Calculations on B₄₆H₂₉C₁₅N₁₀ glass (2.484 g/cc) with r²SCAN+rVV10 (remark: a learned potential made the glass; the glass is under strong stress; this method failed its lab check; its conductivities tend to be low) yield a vibrational thermal conductivity at 600 K in the Allen–Feldman model of 2.23 W m-1 K-1.